Simulation summary

We ran PET-MAD-S 1.6 (machine-learned potential) on the Al₂Ti₂CN (010) surface (Imm2) (film thickness 4.2 Å) and found that its surface formation energy is 1.51 J/m^2.

When the (001) surface of PbHfO3 (Pnma) (11.6 Å film) is calculated with GGA-PBEsol, the mean nearest-neighbor separation is 2.104 Å, the separation of the film's two opposite outermost atomic planes is 10.57 Å and the shortest interatomic contact is 1.938 Å.

We ran PBE+D3(BJ) on selenium on the iodine site in ordered Cd₀.₅Hg₀.₅BrI (P4̄m2) (site fraction 1/8) and found that its unit-cell edge length a is 4.287 Å, its unit-cell edge length c is 11.74 Å, its mean dopant–neighbour distance over the 2 closest atoms is 2.613 Å and its change in average atomic volume is -1.826 %.

We ran SevenNet-l3i5 (machine-learned potential) on Ta2AsP (Imm2) and found that its volume per atom is 16.9 Å3/atom.